First-principles data

HSE06 predicts that Ga replacing Zn (GaZn) (site 1 of 7) in ordered Mg0.125Zn0.875O (space group R3m, no. 160) (on 1 of 21 sublattice sites) has a calculated gap between filled and empty levels of 0.000 eV.
PET-MAD-S 1.6 (machine-learned potential) gives the (11-20) face of Pd2AsTe (space group P-6m2, no. 187) (7.9 Å thick layer) a surface energy of 0.58 J/m2.
HSE06 predicts that Mn4SnO8 (space group C2/m, no. 12) (remark: not the ground state) has a lattice constant a of 10.24 Å, a lattice constant b of 5.600 Å and a lattice constant c of 5.746 Å.
LDA predicts that Y3CoTe (space group P21/m) has a density of states within about 0.2 eV of the Fermi level of 0.758 states/eV per atom.
HSEsol predicts that Zr3SSe5 (space group P31m) has a calculated band gap of 1.07 eV.
optB88-vdW predicts that W replacing Ta (W_{Ta}) in Ta2VRh (space group P42/mmc, no. 131) (on 1 of 16 sublattice sites) has a density of states within about 0.4 eV of the Fermi level of 0.953 states/eV per atom.
PBEsol gives the (11-20) face of BaAuGe (space group P-6m2, no. 187) (4.4 Å thick layer) a work function of 3.35 eV.
r²SCAN gives substitutional Sr (SrMo) in bcc molybdenum (doped with 6.25% strontium) a density of states within about 0.4 eV of the Fermi level of 0.610 states/eV per atom.